RPBE predicts that the (001) surface plane of Pu-Pd compound PuPd2 in I4/mmm, tetragonal (remark: relaxed again to a volume 10% larger than its try's) has a ΔE_CO* (RPBE) of -1.16 eV.